Calculated properties

| crystal | symmetry | case | functional | remark | result |
|---|---|---|---|---|---|
| the aqueous equilibrium [V(H2O)6]³⁺ + NH3 ⇌ [V(NH3)(H2O)5]³⁺ + H2O | - | - | ωB97M-V/C-PCM//B3LYP-D4 with no outer waters | the same calculation in ωB97M-V/SMD missed its lab check | log10 of the association constant at 25 °C 7.0 |
| a-Ta<sub>2</sub>O<sub>5</sub> with an OH site density of 4.7 sites/nm² | - | MoO2Cl2 adsorbed on a full inhibitor layer of (dimethylamino)trimethylsilane (bound by SiMe3(NMe2) + H* → SiC3H9* + C2H7N; 3.9 per nm²), less one molecule per cell,, simulation cell cross-section 1.27 nm² | HSE06-D3(BJ)//r2SCAN+rVV10 | not checked against measurements; one patch of a glass that a learned potential made; the slab has a lower form | molecular adsorption energy, E(surface + molecule) − E(surface) − E(molecule) -0.90 eV |
| the reaction Ti(CH3)Cl3* + H* → TiCl3* + CH4* on N/Ti-terminated TiN(100) | - | - | r2SCAN+rVV10//rev-vdW-DF2 | the same calculation in rev-vdW-DF2 missed its lab check | reaction barrier referenced to the separately adsorbed reactants 0.62 eV |
| F_i in a-Ga-Zn-O (Ga:Zn = 2:1) | - | fluoride site in the -1 state, F bound to 2 Ga (2.05, 2.05 Å), E<sub>F</sub> at the CB edge, ref. ½F<sub>2</sub> | DFT (r2SCAN) | a learned potential made the glass; not checked against measurements; one site in one model | defect formation energy, q = -1 -3.38 eV |
| B-O bond breaking by aqueous NH<sub>3</sub> etchant in a B(OH)<sub>2</sub>-OSi(OH)<sub>3</sub> cluster model of BSG (borosilicate glass) | - | plus 3 explicit H2O, etchant conc. 1 M, proceeding associatively | ωB97M-V/C-PCM//B3LYP-D4 | this method missed its lab check | Gibbs free energy of the product complex relative to the separated reactants at 25 °C 18.1 kJ/mol |
| Al<sub>4</sub>Ca | I4/mmm, #139 | missing calcium atom (v<sub>Ca</sub>) | RPBE + dilute-defect thermodynamics | not checked against measurements | effective defect formation energy in the stoichiometric compound at low temperature 0.55 eV |
| N on O's site in amorphous In-Ga oxide (In:Ga = 1:1) | - | at an O site originally bonded to Ga at 1.85 Å, Ga at 1.88 Å, Ga at 2.04 Å | HISS | a learned potential made the glass; not checked against measurements, and a related check on crystals missed; one site in one model | trap depth E<sub>c</sub> − E<sub>t</sub> (+1/-1) 0.81 eV; trap level E<sub>t</sub> − E<sub>v</sub> (+1/-1) 2.91 eV |
| titanium aluminum nitride TiAlN2 | No. 141 | silver on the nitrogen site, alloy with ordered site occupancies | PBEsol on r2SCAN geometries | not checked against measurements | defect formation energy of dissolved Ag, chemical potentials set by bulk Ag and N<sub>2</sub> 10.25 eV |
| bimolecular gas-phase addition step BH<sub>3</sub> + MoOCl<sub>4</sub> → MoH(BH<sub>2</sub>O)Cl<sub>4</sub> | - | - | CCSD(T)//ωB97X-D3(BJ) | not checked against measurements; a species has a lower, rearranged form | enthalpy change of the reaction at 298 K -20.0 kJ/mol |
| anatase titanium(IV) oxide | - | interstitial chlorine atom (Cl<sub>i</sub>), lowest-energy structure on the migration pathway | DFT (r2SCAN) | a rival form or path lies close; not checked against measurements | lowest principal elastic dipole moment at charge -1 and E<sub>F</sub> = E<sub>v</sub> (positive sign: defect expands the lattice) 9.7 eV; middle eigenvalue of the elastic dipole tensor, charge state -1, E<sub>F</sub> at the valence band maximum (positive for lattice expansion) 21.0 eV; maximum eigenvalue of the elastic dipole tensor P<sub>ij</sub> for q = -1 and E<sub>F</sub> = E<sub>VBM</sub> (positive = expansive) 23.7 eV |
| monoclinic (P21/c) HfO2 with uncompensated vacancies on 1.56% of the O sites | - | stress-free, Hf32O63 cell | hybrid DFT (HSE06) | not checked against measurements | calculated band gap E<sub>g</sub> (counting any defect levels) 2.67 eV |
| a-InGaZnO (In:Ga:Zn = 5:1:6) | - | O atom (bonded to 1 In, 1 Ga and 2 Zn; 2.95 Å from the defect) at interstitial H (charge +1; as a hydroxyl; nearest metals Zn at 2.5 Å, Zn at 2.6 Å, In at 2.7 Å, In at 3.0 Å and Zn at 3.3 Å) | LAK on r2SCAN geometries | such values missed their lab check; a learned potential made the glass | oxygen-17 quadrupolar coupling C_Q -1.21 MHz |
| unsupported (-101) nanosheet comprising 6 cationic layers of m-Hf<sub>0.5</sub>Zr<sub>0.5</sub>O<sub>2</sub> (P21/c) | - | plane-by-plane Hf/Zr ordering, uncovered surfaces | HSE06 on r2SCAN+rVV10 geometries | not checked against measurements; the k-mesh can miss a band edge | electron affinity E<sub>vac</sub> − E<sub>C</sub> (bulk E<sub>C</sub>, avg. of both faces) 2.11 eV |
| m-hafnium(IV) oxide | - | pair made of nitrogen substituting for oxygen and nitrogen substituting for oxygen (N<sub>O</sub>–N<sub>O</sub>), charge +3, spin 1/2, on the O site with 3 Hf at a mean 2.08 Å and the O site with 3 Hf at a mean 2.08 Å, about C1 symmetry, nucleus: O with 4 Hf at 2.03 to 2.32 Å, 3.59 Å from the atom with the most spin | hybrid DFT (HSE06) | - | ¹⁷O A<sub>iso</sub> -3.23 MHz; oxygen-17 anisotropic hyperfine constant b, defined by A∥ = a + 2b -1.62 MHz; ¹⁷O quadrupole coupling constant 0.94 MHz; electric field gradient asymmetry parameter 0.01; net spin within the atom's Voronoi cell 0.011 electrons; atomic p spin population ρ<sub>p</sub> (PAW sphere) 0.007 electrons |
| CF<sub>3</sub>COOH precursor or reactant on an unpassivated cubic TaN (100) surface, distorted | - | intact molecule, surface coverage 0.65 nm^-2 | r2SCAN+rVV10 | this method missed its lab check; the thin slab distorts; the surface is metastable, as it has a lower form | ΔE<sub>ads</sub> (negative means binding) -2.66 eV |
| amorphous InGaZnO4 of low density (4.75 g/cm³) | - | In atom (bonded to 5 O at 2.07 to 2.17 Å), defect-free, quenched sample 5 | DFT (r2SCAN) | such values missed their lab check, which had only other elements; a learned potential made the glass | ¹¹⁵In quadrupole coupling C_Q (eQV_zz/h) 115 MHz; quadrupolar asymmetry parameter η<sub>Q</sub> 0.34 |